First-principles data

compound & system & theory & remark & ionization energy [eV] \\
\hline
MoTe$_2$ & two-dimensional (2D) nanosheet & optB88-vdW & - & 5.13 \\
InSe & two-dimensional (2D) nanosheet, bilayer, 180° twist, Se on top of Se & optB86b-vdW & - & 5.90 \\
InGaS$_2$ & two-dimensional (2D) nanosheet, bilayer, parallel stacking, S above a hollow site & HSE06@PBE & doubtful & 6.86 \\
MoS2 & sheet, two layers, turned 180°, S over S & vdW-DF-cx & - & 5.73 \\
PtS$_2$ & two-dimensional (2D) nanosheet, 2L, θ = 180°, S aligned over a deeper S atom & DFT-PBE & doubtful & 5.67 \\
In$_2$TeSe & two-dimensional (2D) nanosheet, bilayer, 0° twist, Se atop Te & DFT (r2SCAN) & doubtful & 5.25 \\
GaSe & sheet, two layers, turned 180°, Se over Ga & revPBE+D3(BJ) & - & 5.36 \\
HfSSe & sheet, two layers, parallel, S over Hf & rSCAN & doubtful & 6.11 \\